Simulation summary

Task: estimate the r2SCAN+SOC result for a neutral Pd vacancy (site 3 of 4) in Ca2Pd9Bi in P4/mmm (24-atom cell, from the pure elements) (remark: doubtful: it includes the strain energy of another functional's geometry).
Answer: E_f 1.2 eV

Q: What does optB88-vdW give for the neutral Ge self-interstitial in Sn7Ge4Si in P3m1, no. 156 (36-atom cell, from the pure elements)?
A: The E_f is 2.2 eV.

Task: estimate the r²SCAN result for neutral interstitial O in ordered NbAs0.125P0.875 in P1, no. 1 (32-atom cell, from the pure elements).
Answer: E_f -1.5 eV

Task: estimate the r2SCAN+rVV10 result for a neutral Ba vacancy in Ba2SrReO6 in C2/m (30-atom cell, from the pure elements) (remark: doubtful: it includes the strain energy of another functional's geometry).
Answer: E_f 3.9 eV

Task: estimate the TM result for the neutral O self-interstitial in SrBaGeO4 in P2_1/m, no. 11 (28-atom cell, from the pure elements) (remark: doubtful: it includes the strain energy of another functional's geometry).
Answer: E_f 0.5 eV

Q: What does r²SCAN give for a neutral Au monovacancy in Zr-Co-Au compound ZrCo4Au in F-43m, no. 216 (24-atom cell, from the pure elements)?
A: The E_f is 2.3 eV.

Task: estimate the LDA result for a neutral Ga-on-Te antisite in MnGa2S3Te in P1 (35-atom cell, from the pure elements) (remark: doubtful: it includes the strain energy of another functional's geometry).
Answer: E_f 1.7 eV

Q: What does GGA-PBEsol give for a neutral Mn monovacancy (site 2 of 2) in Mn-Cu-Al compound Mn3CuAl4 in P4/mmm, no. 123 (32-atom cell, from the pure elements)?
A: The E_f is 1.0 eV.

Q: What does r²SCAN give for a neutral Al monovacancy (next to 3 N) in AlGaNAs in Cm, no. 8 (36-atom cell, from the pure elements)?
A: The E_f is 4.7 eV.

Q: What does mBEEF give for a neutral Ge interstitial in Ge2Si in C2221 (24-atom cell, Ge-rich) (remark: doubtful: it includes the strain energy of another functional's geometry)?
A: The E_f is 2.6 eV.

Task: estimate the PBEsol+D3 result for a neutral In interstitial in In6Ga2Se7S in P3m1 (48-atom cell, from the pure elements) (remark: doubtful: it includes the strain energy of another functional's geometry).
Answer: E_f 0.9 eV

Task: estimate the MACE-MPA-0 (machine-learned potential) result for the neutral Sr self-interstitial in SrPd4Si2 (strontium palladium silicide) in P4_2/mnm, no. 136 (28-atom cell, from the pure elements) (remark: doubtful: the cell, or its vacuum, may be too small for this result).
Answer: E_f 3.0 eV

Q: What does r2SCAN+D3(BJ) give for a neutral As vacancy (site 1 of 4) in Ga3BAs4 in P1 (32-atom cell, from the pure elements) (remark: doubtful: it includes the strain energy of another functional's geometry)?
A: The E_f is 3.2 eV.

Task: estimate the rVV10 result for a neutral Br monovacancy in SbSBr in C2/m, no. 12 (36-atom cell, from the pure elements).
Answer: E_f 2.5 eV

Q: What does r²SCAN give for a neutral Ti vacancy in TiRh2Si in I4/mmm (32-atom cell, from the pure elements)?
A: The E_f is 2.4 eV.

Q: What does HSE give for a neutral Ir monovacancy in Zr-Ir-Pt compound ZrIr2Pt in P4/mmm, no. 123 (32-atom cell, from the pure elements) (remark: doubtful: it includes the strain energy of another functional's geometry)?
A: The E_f is 2.8 eV.

Task: estimate the GGA-PBEsol result for a neutral Cu-on-Al antisite in Mo5CuAl2 in P-4m2 (32-atom cell, from the pure elements).
Answer: E_f 1.2 eV

Task: estimate the r²SCAN result for a neutral Al monovacancy (next to 10 Al and 4 Cr) in Cr-Al compound CrAl2 in Cmcm, no. 63 (48-atom cell, Cr-rich).
Answer: E_f 0.7 eV

Q: What does BLYP give for a neutral Sc monovacancy (next to 10 Al, 2 Sc and 2 Zn) in Sc-Zn-Al compound Sc2ZnAl3 in Pmm2, no. 25 (36-atom cell, from the pure elements) (remark: doubtful: it includes the strain energy of another functional's geometry)?
A: The E_f is 1.9 eV.

Q: What does r²SCAN give for a neutral Sc monovacancy (next to 1 As, 2 Se and 3 Te) in ordered Sc3AsTe1.5Se0.5 in C2/m, no. 12 (36-atom cell, from the pure elements)?
A: The E_f is 1.0 eV.

Q: What does r²SCAN give for a neutral Pd vacancy in BaPdTe in P63/mmc (24-atom cell, from the pure elements)?
A: The E_f is 0.1 eV.

Task: estimate the HSE result for a neutral H interstitial in Mg3Pd2Ag3 in P-62m (24-atom cell, from the pure elements) (remark: doubtful: it includes the strain energy of another functional's geometry).
Answer: E_f 0.2 eV

Q: What does r²SCAN give for the neutral Cl self-interstitial in Cs2SeF2Cl4 in I4/mmm, no. 139 (36-atom cell, from the pure elements) (remark: doubtful)?
A: The E_f is 1.0 eV.

Q: What does SG4 give for a neutral Hf vacancy (site 1 of 4) in Hf4SSe3Te4 in Pm (24-atom cell, from the pure elements) (remark: doubtful: it includes the strain energy of another functional's geometry)?
A: The E_f is 4.4 eV.